Calculated properties

crystal & space group & method & cohesive energy by diffusion Monte Carlo [eV per atom] & lab value \\
\hline
Ca$_2$AsI & R$\bar{3}$m, rhombohedral & diffusion Monte Carlo on cohesion (with LDA's fixed nodes) & 3.62 & - \\
Na$_2$BSO$_4$F$_3$ & P$\bar{1}$, triclinic & diffusion Monte Carlo on cohesion (with LDA's fixed nodes) & 4.70 & - \\
Na$_8$As$_2$Se & C2/m, monoclinic & diffusion Monte Carlo on cohesion (with LDA's fixed nodes) & 2.27 & - \\
K$_2$SbF$_5$ & Cmcm, orthorhombic & diffusion Monte Carlo on cohesion (with LDA's fixed nodes) & 3.85 & - \\
Al$_3$NaSi$_3$O$_{11}$ & Cc, monoclinic & diffusion Monte Carlo on cohesion (with LDA's fixed nodes) & 6.22 & - \\
Ca3N2 & C2/m & diffusion Monte Carlo on cohesion (with LDA's fixed nodes) & 3.86 & - \\
SrBa$_4$O$_5$ & I4/m, tetragonal & diffusion Monte Carlo on cohesion (with LDA's fixed nodes) & 5.16 & - \\
Na3AlAs2 & Ibam & diffusion Monte Carlo on cohesion (with LDA's fixed nodes) & 2.75 & - \\
As$_8$S$_3$ & R32, rhombohedral & diffusion Monte Carlo on cohesion (with LDA's fixed nodes) & 2.84 & - \\
sodalite-type Al$_6$Ca$_4$O$_{13}$ & - & diffusion Monte Carlo on cohesion (with LDA's fixed nodes) & 6.16 & - \\
Zr$_2$N$_2$S & P$\bar{3}$m1, trigonal & diffusion Monte Carlo on cohesion (with LDA's fixed nodes) & 6.88 & - \\
SrAs$_2$S$_4$ & P1, triclinic & diffusion Monte Carlo on cohesion (with LDA's fixed nodes) & 3.50 & - \\
CaSiP2 & I-42d & diffusion Monte Carlo on cohesion (with LDA's fixed nodes) & 4.10 & - \\
Bi$_2$Sr$_2$Se$_5$ & P$\bar{3}$m1, trigonal & diffusion Monte Carlo on cohesion (with LDA's fixed nodes) & 3.57 & - \\
K2Sr(SO4)2 & R-3m & diffusion Monte Carlo on cohesion (with LDA's fixed nodes) & 4.63 & - \\
Sb$_2$TeSe$_2$ & R3m, rhombohedral & diffusion Monte Carlo on cohesion (with LDA's fixed nodes) & 2.81 & - \\
NaMgH3 & Pnma & diffusion Monte Carlo on cohesion (with LDA's fixed nodes) & 2.25 & - \\
Al2CS & R-3m & diffusion Monte Carlo on cohesion (with LDA's fixed nodes) & 5.17 & - \\
Ca$_2$P$_2$S$_6$ & P2$_1$/c, monoclinic & diffusion Monte Carlo on cohesion (with LDA's fixed nodes) & 4.04 & - \\
CaSO$_4$ & Pnma, orthorhombic & diffusion Monte Carlo on cohesion (with LDA's fixed nodes) & 4.97 & CaSO4 (Cmcm): cohesive energy = 2887.8 kJ/mol (298 K, standard enthalpy of atomisation) \\
MgLiSbO$_4$ & P4$_1$22, tetragonal & diffusion Monte Carlo on cohesion (with LDA's fixed nodes) & 4.61 & - \\
CsCa(N$_3$)$_3$·H$_2$O & P$\bar{1}$, triclinic & diffusion Monte Carlo on cohesion (with LDA's fixed nodes) & 4.07 & - \\
B1 ZnO & - & diffusion Monte Carlo on cohesion (with LDA's fixed nodes) & 3.69 & ZnO (P63mc): cohesive energy = 728.18 kJ/mol (enthalpy of atomisation at 298.15 K) \\
YI$_2$Cl & C2/m, monoclinic & diffusion Monte Carlo on cohesion (with LDA's fixed nodes) & 4.07 & - \\
Gd2S3-type Sc2O3 & Pnma & diffusion Monte Carlo on cohesion (with LDA's fixed nodes) & 6.86 & Sc2O3 (Ia-3): cohesive energy = 7.07 eV per atom (heats of formation) \\
Ca$_3$P$_2$ & P$\bar{3}$m1, trigonal & diffusion Monte Carlo on cohesion (with LDA's fixed nodes) & 3.71 & - \\
CsCO2N4 & P-1 & diffusion Monte Carlo on cohesion (with LDA's fixed nodes) & 4.16 & - \\
Mg3Al2Se6 & R3 & diffusion Monte Carlo on cohesion (with LDA's fixed nodes) & 3.77 & - \\
SrH$_4$P$_2$O$_4$ & C2/c, monoclinic & diffusion Monte Carlo on cohesion (with LDA's fixed nodes) & 4.32 & - \\
NaCaMgAlSi4O12 & C2 & diffusion Monte Carlo on cohesion (with LDA's fixed nodes) & 6.173 & - \\
berlinite (AlPO4) & P3121 & diffusion Monte Carlo on cohesion (with LDA's fixed nodes) & 5.90 & - \\
SrY2Si3O10 & P-1 & diffusion Monte Carlo on cohesion (with LDA's fixed nodes) & 6.766 & - \\